tetragonal AgHg2GaSe4 (I-4) / HSE06 / calculated band gap: 0.51 eV
monoclinic Ag16Hg8CrSn7Se8S24 (Cm) / HSE06 / calculated band gap: 0.93 eV